Computed values

- HfZr₃Nb₂N₆ in P3m1, no. 156, +1% (0001) biaxial strain, out-of-plane dimension fixed: DFT (PBEsol) density of states within about 0.4 eV of the Fermi level 0.381 states/eV per atom, mean in-plane stress, positive in tension 6.324 GPa
- HfPtSe₄ in P3̄m1, no. 164: PBE+D3(BJ) density of states within about 0.4 eV of the Fermi level 0.153 states/eV per atom
- Fe2PtPd9 in P4/mmm: DFT (PBEsol) density of states within about 0.4 eV of the Fermi level 0.995 states/eV per atom, spin polarisation near the Fermi level -26.18 %, largest spin moment on one atom 3.220 μB
- La2Ni8InGa in P-6m2: DFT-LDA (remark: doubtful: the average over energy may be far from the value at the Fermi level itself, and can even change the other way) density of states within about 0.4 eV of the Fermi level 0.663 states/eV per atom
- MgCuO₂ in P4mm, no. 99: r²SCAN+rVV10 (remark: doubtful) density of states within about 0.4 eV of the Fermi level 0.208 states/eV per atom
- Ta₆NbC₇ in Immm, no. 71, (001) in-plane biaxial strain of +1%: r2SCAN meta-GGA density of states within about 0.4 eV of the Fermi level 0.313 states/eV per atom, energy relative to the unstrained cell 4.890 meV/atom, mean in-plane stress, positive in tension 6.900 GPa
- TaW2MoS8 in P-6m2, +1% biaxial strain in the (0001) plane: r²SCAN+rVV10 density of states within about 0.4 eV of the Fermi level 0.167 states/eV per atom
- HfWTi2O8 in Pm, -4.5% uniaxial strain along [100], other dimensions held: DFT (PBEsol) density of states within about 0.4 eV of the Fermi level 0.460 states/eV per atom, energy relative to the unstrained cell 20.47 meV/atom, uniaxial stress, positive in tension -12.02 GPa
- Ag₂Cu₇Sn₂Sb in P3m1, no. 156: DFT (PBE) density of states within about 0.4 eV of the Fermi level 0.242 states/eV per atom
- ZrWMo₄N₆ in P3m1, no. 156, uniaxial strain ε = +2.4% along [11̄00]: r2SCAN meta-GGA density of states within about 0.4 eV of the Fermi level 0.416 states/eV per atom, energy relative to the unstrained cell 8.082 meV/atom, uniaxial stress, positive in tension 10.55 GPa
- Fe₃Co₂Cu₇ in P4̄m2, no. 115: RPBE density of states within about 0.4 eV of the Fermi level 0.880 states/eV per atom, spin polarisation near the Fermi level -63.54 %, largest spin moment on one atom 2.668 μB
- LiFeAs in P4/nmm, no. 129, spins antiparallel between neighbouring (110) planes: DFT (PBE) density of states within about 0.4 eV of the Fermi level 0.472 states/eV per atom, largest spin moment on one atom 1.506 μB, energy relative to the ferromagnetic start -62.09 meV per Fe atom
- TaCuAl₁₀ in R3̄, no. 148, +2% axial strain along [0001] at fixed cross-section: DFT (PBEsol) density of states within about 0.4 eV of the Fermi level 0.445 states/eV per atom, energy relative to the unstrained cell 3.460 meV/atom, uniaxial stress, positive in tension 3.366 GPa
- Ru5GeSi2 in P2/m, -2% biaxial strain in the (100) plane: DFT (PBEsol) (remark: doubtful: the average over energy may be far from the value at the Fermi level itself, and can even change the other way) density of states within about 0.4 eV of the Fermi level 0.739 states/eV per atom
- SnGeSi₂Te₈ in P3, no. 143: r2SCAN meta-GGA density of states within about 0.4 eV of the Fermi level 0.574 states/eV per atom
- Ta₂V₃MoC₆ in P3m1, no. 156: r2SCAN meta-GGA density of states within about 0.4 eV of the Fermi level 0.458 states/eV per atom
- Nb₂SSe₂Te in P3m1, no. 156, P3m1 site ordering, fraction of unlike pairs = 31%: r²SCAN+D3(BJ) density of states within about 0.4 eV of the Fermi level 0.717 states/eV per atom, energy relative to the P3m1 order with 8% unlike pairs 0.201 meV/atom
- HfTaTiVSi8 in Cm, -1% uniaxial strain along [010]: DFT (PBEsol) density of states within about 0.4 eV of the Fermi level 0.446 states/eV per atom, energy relative to the unstrained cell 0.986 meV/atom, uniaxial stress, positive in tension -2.048 GPa
- PbSiCSn in P3m1: DFT-LDA density of states within about 0.4 eV of the Fermi level 0.339 states/eV per atom
- SnSi₇C₄Ge₄ in P3m1, no. 156: DFT (PBE) density of states within about 0.4 eV of the Fermi level 0.139 states/eV per atom
- In₅Sn₇ in I4mm, no. 107: DFT (PBE) density of states within about 0.4 eV of the Fermi level 0.524 states/eV per atom
- MnCoS in P4̄3m, no. 215: DFT (PBEsol) density of states within about 0.4 eV of the Fermi level 0.792 states/eV per atom, spin polarisation near the Fermi level 32.54 %, largest spin moment on one atom 3.468 μB
- YMn₂GeC in Cmcm, no. 63, nonmagnetic calculation: DFT (PBEsol) density of states within about 0.4 eV of the Fermi level 0.955 states/eV per atom, energy relative to the ferromagnetic start 71.75 meV per Mn atom
- W₂CoPtP₂ in Pmn2₁, no. 31, -1.5% (001) biaxial strain, out-of-plane dimension fixed: revPBE density of states within about 0.4 eV of the Fermi level 0.604 states/eV per atom